Calculated properties

[r2SCAN+D3(BJ)] OsCl2F6 in R-3: lattice parameter a = 7.469 Å, density = 4.114 g cm⁻³, mean nearest-neighbor separation = 1.884 Å